Simulation summary

We ran DFT-PBEsol on the Fe2C(010) surface in Pbcm, no. 57 (7.3 Å thick film) and found that its surface energy is 3.4 J/m2. When the MgLaZnIn(110) surface in F-43m, no. 216 (7.7 Å thick film) is calculated with r²SCAN+SOC (remark: doubtful: it includes the strain energy of another functional's geometry), the surface energy is 0.8 J/m2. We ran r²SCAN+D3(BJ) on the Pd2ZnIn(110) surface in Fm-3m, no. 225 (6.7 Å thick film) and found that its surface energy is 1.4 J/m2. When the Ti3Ru(010) surface in Immm, no. 71 (4.4 Å thick film) is calculated with DFT (LDA), the surface energy is 2.3 J/m2. When the (10-11) surface of Nb3W2Mo2 in R-3m (3.8 Å film) is calculated with DFT-r2SCAN, the surface energy is 3.3 J/m2. When the TaSiP(100) surface in P4/nmm, no. 129 (10.2 Å thick film) is calculated with DFT-r2SCAN, the surface energy is 2.1 J/m2. When the Hf4TiN5(100) surface in I4/m, no. 87 (14.1 Å thick film) is calculated with MS1 (remark: doubtful: it includes the strain energy of another functional's geometry), the surface energy is 2.0 J/m2. We ran optPBE-vdW on the LaRhSn3(100) surface in I4mm, no. 107 (9.5 Å thick film) (remark: doubtful: it includes the strain energy of another functional's geometry) and found that its surface energy is 0.8 J/m2.